DFT results

We ran rev-vdW-DF2 on the bond scission of adsorbed CH$_{2}$CHCHCH that gives CH$_{2}$CHCHC* and H* on ruthenium (10-11) (remark: this method missed its lab check) and found that its activation energy from the adsorbed reactant is 0.22 eV.
We ran optB88-vdW//rev-vdW-DF2 on the bond scission of adsorbed Mo(CH$_{2}$CHCH$_{2}$)$_{2}$ that gives Mo(CH$_{2}$CHCH$_{2}$)(CH$_{2}$CHCH)* and H* on molybdenum (110) (remark: the same calculation in rev-vdW-DF2 missed its lab check) and found that its activation energy from the adsorbed reactant is 0.65 eV.